First-principles data

HISS run on A-type La2O3, Sn_La center, total magnetic moment 0 μB for q = -1 and 1 μB for q = -2, metastable configuration at q = -1 (remark: one charge is never the lowest (negative U); such values missed their lab check) finished: vertical photoionization energy for electron emission from charge state -2 = 2.29 eV
DD-r2SCAN run on monoclinic HfO2, Sc_Hf–Cu_i pair, total magnetic moment 0 μB for q = 0 and 1 μB for q = -1, metastable configuration at q = 0 (remark: one charge is never the lowest (negative U); such values missed their lab check) finished: vertical photoionization energy for electron emission from charge state -1 = 2.24 eV
HISS run on m-ZrO2, Y_Zr center, total magnetic moment 1 μB for q = 0 and 0 μB for q = -1 (remark: the same atoms are lower as another defect; the host also self-traps holes; such values missed their lab check) finished: vertical hole photoionization energy of the defect in charge state 0 = 2.52 eV
HISS run on wurtzite ZnO (P63mc), Ag on Zn's site next to a vacancy of Zn, net spin 1 μB at charge -2 and 0 μB at charge -3 (remark: the pair isn't bound at some charges; an unsure charge correction; such values missed their lab check) finished: vertical photoionization energy for electron emission from charge state -3 = 2.02 eV, vertical PL energy, valence band hole captured by the defect at q = -3 = 1.44 eV
DFT (r2SCAN) run on α-Al2O3 (R-3c, rhombohedral), Y_Al–V_O pair, total magnetic moment 1 μB for q = -1 and 0 μB for q = -2 (remark: the spin is unsure; a lower electronic state was found; such energies were too low in their lab check) finished: vertical photoionization energy for electron emission from charge state -2 = 1.20 eV, vertical PL energy, valence band hole captured by the defect at q = -2 = 5.95 eV
DFT (r2SCAN) run on β-Si3N4 (P6_3/m, hexagonal), Al_Si–O_N pair, N site in a shell of 3 Si, mean radius 1.73 Å, charge states 0 and -1 with net moments of 0 μB and 1 μB respectively (remark: one charge is never the lowest (negative U); such energies were too low in their lab check) finished: vertical photoionization energy for electron emission from charge state -1 = 3.74 eV, vertical PL energy, valence band hole captured by the defect at q = -1 = 1.25 eV
hybrid DFT (HSE06) run on beta-Ga2O3 (C2/m, monoclinic), Pd_Ga center, Ga site in a shell of 6 O, mean radius 2.00 Å, charge states 0 and -1 with net moments of 1 μB and 2 μB respectively (remark: such energies were too low in their lab check) finished: vertical photoionization energy for electron emission from charge state -1 = 2.29 eV
DD-r2SCAN run on cubic In2O3, Ga_In–V_In pair, at In sites with 6 O neighbors (average 2.19 Å) and 6 O neighbors (average 2.19 Å), spin moment 1 μB in the 0 charge state and 0 μB in the -1 charge state (remark: such values missed their lab check) finished: vertical photoionization energy for electron emission from charge state -1 = 2.33 eV